[r2SCAN meta-GGA] La3Ni2PtSn3 (P-62m): Pt 5d electron count per atom (filled states) = 8.9, centroid of the occupied Pt 5d PDOS (EF = 0) = -3.93 eV, Sn 5s electron count per atom (filled states) = 1.3, centroid of the occupied Sn 5s PDOS (EF = 0) = -7.81 eV, Sn 5p electron count per atom (filled states) = 2.7, centroid of the occupied Sn 5p PDOS (EF = 0) = -2.86 eV
[r2SCAN+rVV10] trigonal Pd2GaTe3 (P-3m1): Pd 4d electron count per atom (filled states) = 9.2, centroid of the occupied Pd 4d PDOS (EF = 0) = -3.85 eV, Ga 4s electron count per atom (filled states) = 1.7, centroid of the occupied Ga 4s PDOS (EF = 0) = -5.42 eV, Ga 4p electron count per atom (filled states) = 1.6, Te 5s electron count per atom (filled states) = 1.8
[r2SCAN meta-GGA] tetragonal Sc2TiAuN (P4/mmm): Sc 3d electron count per atom (filled states) = 1.8, centroid of the occupied Sc 3d PDOS (EF = 0) = -2.18 eV, Ti 3d electron count per atom (filled states) = 2.7, centroid of the occupied Ti 3d PDOS (EF = 0) = -1.75 eV, Au 5d electron count per atom (filled states) = 9.5, centroid of the occupied Au 5d PDOS (EF = 0) = -4.74 eV
[r2SCAN meta-GGA] triclinic barium cadmium pyrophosphate (P-1): Ba 5p electron count per atom (filled states) = 6.0, DOS-weighted average of E − E_VBM over occupied Ba 5p states = -9.96 eV, Cd 4d electron count per atom (filled states) = 9.9, DOS-weighted average of E − E_VBM over occupied Cd 4d states = -5.89 eV, P 3p electron count per atom (filled states) = 1.1, DOS-weighted average of E − E_VBM over occupied P 3p states = -4.99 eV
[r2SCAN+rVV10] RaHfS3 (Pm-3m): Hf 5d electron count per atom (filled states) = 2.8, S 3p electron count per atom (filled states) = 4.9, DOS-weighted average of E − E_VBM over occupied S 3p states = -2.32 eV
[r2SCAN meta-GGA] hexagonal lanthanum oxysulfide: S 3p electron count per atom (filled states) = 4.7, DOS-weighted average of E − E_VBM over occupied S 3p states = -0.91 eV
[r2SCAN meta-GGA] orthorhombic ScZrZn (Cmcm): Sc 3d electron count per atom (filled states) = 1.9, centroid of the occupied Sc 3d PDOS (EF = 0) = -1.38 eV, Zr 4d electron count per atom (filled states) = 3.3, centroid of the occupied Zr 4d PDOS (EF = 0) = -1.34 eV, Zn 3d electron count per atom (filled states) = 9.9, centroid of the occupied Zn 3d PDOS (EF = 0) = -7.24 eV
[r2SCAN+U] orthorhombic iron uranate (Pca2_1): O 2p electron count per atom (filled states) = 4.7, DOS-weighted average of E − E_VBM over occupied O 2p states = -3.93 eV
[r2SCAN meta-GGA] monoclinic Ba5Ga2Sn5 (C2/m): Ba 5p electron count per atom (filled states) = 6.0, centroid of the occupied Ba 5p PDOS (EF = 0) = -13.95 eV, Ga 4s electron count per atom (filled states) = 1.2, centroid of the occupied Ga 4s PDOS (EF = 0) = -6.52 eV, Ga 4p electron count per atom (filled states) = 2.5, centroid of the occupied Ga 4p PDOS (EF = 0) = -2.72 eV
[r2SCAN meta-GGA] Sc6Cu2Al (Immm): Sc 3d electron count per atom (filled states) = 1.8, centroid of the occupied Sc 3d PDOS (EF = 0) = -1.30 eV, Cu 3d electron count per atom (filled states) = 9.6, centroid of the occupied Cu 3d PDOS (EF = 0) = -3.69 eV, Al 3p electron count per atom (filled states) = 2.9, centroid of the occupied Al 3p PDOS (EF = 0) = -1.99 eV
[r2SCAN meta-GGA] rhombohedral Y2NiAl6Si4 (R-3m): Y 4d electron count per atom (filled states) = 2.1, centroid of the occupied Y 4d PDOS (EF = 0) = -2.96 eV, Ni 3d electron count per atom (filled states) = 8.9, centroid of the occupied Ni 3d PDOS (EF = 0) = -2.49 eV, Al 3p electron count per atom (filled states) = 2.0, centroid of the occupied Al 3p PDOS (EF = 0) = -4.37 eV
[r2SCAN+U] tetragonal Co2IrO6 (P4_2/mnm): Co 3d electron count per atom (filled states) = 7.1, DOS-weighted average of E − E_VBM over occupied Co 3d states = -3.12 eV, Ir 5d electron count per atom (filled states) = 6.2, DOS-weighted average of E − E_VBM over occupied Ir 5d states = -4.82 eV, O 2p electron count per atom (filled states) = 4.8, DOS-weighted average of E − E_VBM over occupied O 2p states = -4.39 eV
[r2SCAN+rVV10] triclinic C28H24Cd2N6O12 (P-1): N 2p electron count per atom (filled states) = 3.0, DOS-weighted average of E − E_VBM over occupied N 2p states = -5.00 eV, H 1s electron count per atom (filled states) = 0.7, DOS-weighted average of E − E_VBM over occupied H 1s states = -5.83 eV, Cd 4d electron count per atom (filled states) = 10, DOS-weighted average of E − E_VBM over occupied Cd 4d states = -6.17 eV
[r2SCAN+rVV10] monoclinic BaPdAuSb2 (P2_1/m): Sb 5s electron count per atom (filled states) = 1.7, centroid of the occupied Sb 5s PDOS (EF = 0) = -9.46 eV, Sb 5p electron count per atom (filled states) = 3.8, centroid of the occupied Sb 5p PDOS (EF = 0) = -3.10 eV
[r2SCAN meta-GGA] orthorhombic MoRh5Pt2 (Pbam): Mo 4d electron count per atom (filled states) = 5.0, centroid of the occupied Mo 4d PDOS (EF = 0) = -3.49 eV, Rh 4d electron count per atom (filled states) = 8.2, centroid of the occupied Rh 4d PDOS (EF = 0) = -2.96 eV, Pt 5d electron count per atom (filled states) = 8.8, centroid of the occupied Pt 5d PDOS (EF = 0) = -4.21 eV
[r2SCAN meta-GGA] hexagonal UNiZn (P-62m): Zn 3d electron count per atom (filled states) = 9.9, centroid of the occupied Zn 3d PDOS (EF = 0) = -7.23 eV
[r2SCAN+rVV10] monoclinic CeAg2HgCl8 (P2/m): Ag 4d electron count per atom (filled states) = 9.9, DOS-weighted average of E − E_VBM over occupied Ag 4d states = -1.76 eV, Ce 5d electron count per atom (filled states) = 1.9, Ce 4f electron count per atom (filled states) = 1.0, DOS-weighted average of E − E_VBM over occupied Ce 4f states = -1.45 eV, Hg 5d electron count per atom (filled states) = 9.9
[r2SCAN+rVV10] monoclinic Ba4Bi2As (C2/m): Ba 5p electron count per atom (filled states) = 6.0, DOS-weighted average of E − E_VBM over occupied Ba 5p states = -14.08 eV, Bi 6s electron count per atom (filled states) = 1.9, DOS-weighted average of E − E_VBM over occupied Bi 6s states = -10.15 eV, Bi 6p electron count per atom (filled states) = 4.7, DOS-weighted average of E − E_VBM over occupied Bi 6p states = -1.64 eV
[r2SCAN meta-GGA] Pd4Au4Zn (I4/mmm): Pd 4d electron count per atom (filled states) = 9.4, centroid of the occupied Pd 4d PDOS (EF = 0) = -2.18 eV, Au 5d electron count per atom (filled states) = 9.7, centroid of the occupied Au 5d PDOS (EF = 0) = -4.27 eV, Zn 3d electron count per atom (filled states) = 10, centroid of the occupied Zn 3d PDOS (EF = 0) = -7.35 eV
[r2SCAN meta-GGA] Sc6C2S (P-31m): Sc 3d electron count per atom (filled states) = 1.8, centroid of the occupied Sc 3d PDOS (EF = 0) = -1.93 eV, C 2p electron count per atom (filled states) = 3.5, centroid of the occupied C 2p PDOS (EF = 0) = -2.46 eV, S 3p electron count per atom (filled states) = 4.7, centroid of the occupied S 3p PDOS (EF = 0) = -5.35 eV
[r2SCAN meta-GGA] tetragonal palladium(II) selenide (P4_2/mmc): Pd 4d electron count per atom (filled states) = 9.0, centroid of the occupied Pd 4d PDOS (EF = 0) = -2.33 eV, Se 4p electron count per atom (filled states) = 4.4, centroid of the occupied Se 4p PDOS (EF = 0) = -3.23 eV
[r2SCAN meta-GGA] tetragonal La2ZrIr4Ga3 (P-4m2): La 5d electron count per atom (filled states) = 2.0, centroid of the occupied La 5d PDOS (EF = 0) = -2.79 eV, La 4f electron count per atom (filled states) = 0.2, centroid of the occupied La 4f PDOS (EF = 0) = -1.99 eV, Zr 4d electron count per atom (filled states) = 2.9, centroid of the occupied Zr 4d PDOS (EF = 0) = -2.73 eV
[r2SCAN meta-GGA] Pt2Cu2Au3 (P-1): Pt 5d electron count per atom (filled states) = 9.2, centroid of the occupied Pt 5d PDOS (EF = 0) = -2.80 eV, Cu 3d electron count per atom (filled states) = 9.8, centroid of the occupied Cu 3d PDOS (EF = 0) = -2.34 eV, Au 5d electron count per atom (filled states) = 9.7, centroid of the occupied Au 5d PDOS (EF = 0) = -4.54 eV
[r2SCAN meta-GGA] monoclinic Y4Ta2Sn3C3 (C2/c): Y 4d electron count per atom (filled states) = 2.1, Ta 5d electron count per atom (filled states) = 3.7, Sn 5s electron count per atom (filled states) = 1.4, centroid of the occupied Sn 5s PDOS (EF = 0) = -7.55 eV, Sn 5p electron count per atom (filled states) = 2.8, centroid of the occupied Sn 5p PDOS (EF = 0) = -2.76 eV
[r2SCAN meta-GGA] cubic Rh2CdIn (Fm-3m): In 5p electron count per atom (filled states) = 2.3, centroid of the occupied In 5p PDOS (EF = 0) = -3.40 eV
[r2SCAN+rVV10] monoclinic RbMgSbSe3 (P2_1/m): Rb 4p electron count per atom (filled states) = 6.0, DOS-weighted average of E − E_VBM over occupied Rb 4p states = -10.69 eV, Sb 5s electron count per atom (filled states) = 1.9, DOS-weighted average of E − E_VBM over occupied Sb 5s states = -7.89 eV, Sb 5p electron count per atom (filled states) = 2.4, Se 4p electron count per atom (filled states) = 4.9
[r2SCAN+U] V3O4F2 (P-1): V 3d electron count per atom (filled states) = 3.0, DOS-weighted average of E − E_VBM over occupied V 3d states = -2.83 eV, O 2p electron count per atom (filled states) = 4.9, DOS-weighted average of E − E_VBM over occupied O 2p states = -4.23 eV, F 2p electron count per atom (filled states) = 5.6, DOS-weighted average of E − E_VBM over occupied F 2p states = -6.51 eV
[r2SCAN meta-GGA] tetragonal Y2MgAu3Ga4 (P-4m2): Y 4d electron count per atom (filled states) = 2.0, centroid of the occupied Y 4d PDOS (EF = 0) = -2.32 eV, Au 5d electron count per atom (filled states) = 9.5, centroid of the occupied Au 5d PDOS (EF = 0) = -5.37 eV, Ga 4s electron count per atom (filled states) = 1.3, centroid of the occupied Ga 4s PDOS (EF = 0) = -6.73 eV
[r2SCAN+rVV10] triclinic C9H7BrCuN3O2 (P-1): Cu 3d electron count per atom (filled states) = 9.8, DOS-weighted average of E − E_VBM over occupied Cu 3d states = -1.12 eV, C 2p electron count per atom (filled states) = 2.5, DOS-weighted average of E − E_VBM over occupied C 2p states = -6.53 eV, O 2p electron count per atom (filled states) = 4.4, DOS-weighted average of E − E_VBM over occupied O 2p states = -5.70 eV
[r2SCAN+U] monoclinic CuSnF6 (C2/c): Cu 3d electron count per atom (filled states) = 9.0, DOS-weighted average of E − E_VBM over occupied Cu 3d states = -2.77 eV, Sn 5s electron count per atom (filled states) = 0.5, DOS-weighted average of E − E_VBM over occupied Sn 5s states = -6.88 eV, Sn 5p electron count per atom (filled states) = 0.6, DOS-weighted average of E − E_VBM over occupied Sn 5p states = -4.29 eV
[r2SCAN+U+rVV10] tetragonal Pb2CuO2Cl2 (I4/mmm): Pb 6s electron count per atom (filled states) = 1.9, DOS-weighted average of E − E_VBM over occupied Pb 6s states = -5.77 eV, Pb 6p electron count per atom (filled states) = 1.0, DOS-weighted average of E − E_VBM over occupied Pb 6p states = -3.05 eV, Cu 3d electron count per atom (filled states) = 9.2, DOS-weighted average of E − E_VBM over occupied Cu 3d states = -3.44 eV
[r2SCAN meta-GGA] SrYAuSi3 (Fmmm): Y 4d electron count per atom (filled states) = 2.1, centroid of the occupied Y 4d PDOS (EF = 0) = -2.40 eV, Au 5d electron count per atom (filled states) = 9.6, centroid of the occupied Au 5d PDOS (EF = 0) = -5.94 eV, Si 3p electron count per atom (filled states) = 3.3, centroid of the occupied Si 3p PDOS (EF = 0) = -3.52 eV